Computed values

ferroelectric LiTaO3 (R3c, #161), Ta-site P, under the most favourable growth conditions for the dopant, Δμ_P = -0.16 eV and Δμ_Ta = -1.93 eV relative to the elemental phases
functional: r2SCAN with HSE06 band edges
remark: not checked against measurements
formation energy at the VBM for charge state -2: 11.95 eV
defect formation energy E^f for a mid-gap Fermi level: 3.20 eV